According to r2SCAN, Sc3Sb (Pmmn) has a DOS at E_F with SOC of 0.60 per eV per atom.
At the r²SCAN+rVV10 level, Tl2CeSnTe4 (P2/m, #10) shows a DOS at E_F with SOC of 0.91 per eV per atom.
According to r2SCAN, Pt2TaGa (P4/mmm) has a DOS at E_F with SOC of 0.78 per eV per atom.
At the r2SCAN level, Sr2Au5Ge3 (Ibam) shows a DOS at E_F with SOC of 0.35 per eV per atom.
At the r2SCAN level, La5Mg8Sn8 (C2/m) shows a DOS at E_F with SOC of 0.32 per eV per atom.
According to r2SCAN, Mg4Au3 (R-3m, #166) has a DOS at E_F with SOC of 0.25 per eV per atom.
According to r²SCAN+rVV10, hafnium silicon telluride (P4/nmm, #129) has a DOS at E_F with SOC of 0.21 per eV per atom.
According to r²SCAN+rVV10, Ba2AuBi (P4/mmm, #123) has a DOS at E_F with SOC of 0.35 per eV per atom.
According to r2SCAN, LiAcAgGe2 (I-4m2) has a DOS at E_F with SOC of 0.26 per eV per atom.
At the r2SCAN level, VWMo (Amm2, #38) shows a DOS at E_F with SOC of 0.42 per eV per atom.
According to r²SCAN+rVV10, Pd5PtSe12 (C2/m) has a DOS at E_F with SOC of 0.30 per eV per atom.
At the r2SCAN level, Heusler Pd2TiSn shows a DOS at E_F with SOC of 0.57 per eV per atom.
At the r2SCAN level, Pd2Au3Sn2 (C2/m, #12) shows a DOS at E_F with SOC of 0.26 per eV per atom.
According to r2SCAN, Ti3Rh2Au (P4/mmm, #123) has a DOS at E_F with SOC of 0.75 per eV per atom.
At the r2SCAN level, Ba3Pt2InO9 (P63/mmc) shows a DOS at E_F with SOC of 0.43 per eV per atom.
At the r2SCAN level, PtO(PO4) (C2/c, #15) shows a DOS at E_F with SOC of 0.12 per eV per atom and a cohesive energy including spin-orbit coupling of 4.56 eV atom⁻¹.